Computed values

## ZrWSn2Se3S5 [P1]
r2SCAN+D3(BJ)-ATM results
remark: doubtful: the cell and its end members may not have kept one structure
mixing energy relative to ZrWSn2S8 and ZrWSn2Se8 in the C2/m structure: -7.885 meV atom⁻¹

## ZrWSn2Se6S2 [C2/m]
PET-MAD-S 1.6 (machine-learned potential) results
remark: doubtful: the cell and its end members may not have kept one structure
mixing energy relative to ZrWSn2S8 and ZrWSn2Se8 in the C2/m structure: 4.191 meV atom⁻¹